Simulation summary

| Formula | Space group | Method | RI at 589 nm (polarization ⊥ c) | Real part of the refractive index for E ∥ c at 589 nm |
|---|---|---|---|---|
| Al₂Zn₃SeS₅ | #146 | r2SCAN shifted to the HSE06 gap | 2.33 | 2.35 |